Simulation summary

gaseous OsOF4⁺, doublet, cation of: tetrafluorooxoosmium by ωB97X-D3(BJ) → Hirshfeld charge on the Os atom 1.17 e, Hirshfeld charge on the O atom 0.04 e, Hirshfeld charge on each F atom -0.05 e, Hirshfeld spin population on the Os atom 0.70, Hirshfeld spin population on the O atom -0.06, Hirshfeld spin population on each F atom 0.09